First-principles data

[HISS] RbZnI3 (space group C2/m), neutral I_i, 30-atom cell: calculated largest energy gap near the Fermi level = 2.362 eV, calculated gap between the highest occupied and lowest unoccupied levels = 1.740 eV, net spin magnetic moment per cell = 1 μB, maximum site-projected spin moment = 0.572 μB
[hybrid DFT (HSE06)] Bi2Si3O9 (space group P63/m), Rh_Si, 1 in 6: calculated largest energy gap near the Fermi level = 2.397 eV, calculated gap between the highest occupied and lowest unoccupied levels = 2.397 eV, net spin magnetic moment per cell = 1 μB, maximum site-projected spin moment = 0.513 μB
[DD-RSH-CAM+SOC] LaCuS2 (space group P21/c): calculated largest energy gap near the Fermi level = 2.451 eV, calculated gap between the highest occupied and lowest unoccupied levels = 2.451 eV
[hybrid DFT (HSE06)] BeB2C2 (space group Pmmn), Al_B (site 3 of 3), 1 in 16: calculated largest energy gap near the Fermi level = 0.599 eV, calculated gap between the highest occupied and lowest unoccupied levels = 0.599 eV
[DFT (r2SCAN)] Sr3BSbO3 (space group P63/mmc), Bi_Sb, 1 in 6: calculated largest energy gap near the Fermi level = 2.545 eV, calculated gap between the highest occupied and lowest unoccupied levels = 2.545 eV
[DFT (LDA)] K2PbSeTe (space group P21/m), neutral Te_Se, 40-atom cell: calculated largest energy gap near the Fermi level = 0.981 eV, calculated gap between the highest occupied and lowest unoccupied levels = 0.981 eV
[hybrid DFT (HSE06)] MgZn5S3Te3 (space group P3m1): calculated largest energy gap near the Fermi level = 1.433 eV, calculated gap between the highest occupied and lowest unoccupied levels = 1.433 eV
[DD-RSH-CAM] RbP2H3O6 (space group P-1): calculated largest energy gap near the Fermi level = 9.999 eV, calculated gap between the highest occupied and lowest unoccupied levels = 9.999 eV
[rMS-RPBEl] 3R-CuInO2: calculated largest energy gap near the Fermi level = 0.490 eV, calculated gap between the highest occupied and lowest unoccupied levels = 0.490 eV
[DD-r2SCANH] MgCd6Te7 (space group Cm), Zn_Cd (site 3 of 3), 1 in 12: calculated largest energy gap near the Fermi level = 1.951 eV, calculated gap between the highest occupied and lowest unoccupied levels = 1.951 eV
[rMS-RPBEl] Mg3Cd3STe5 (space group P3m1): calculated largest energy gap near the Fermi level = 0.939 eV, calculated gap between the highest occupied and lowest unoccupied levels = 0.939 eV
[HSE12] TiS2I2, sheet: calculated largest energy gap near the Fermi level = 2.089 eV, calculated gap between the highest occupied and lowest unoccupied levels = 2.089 eV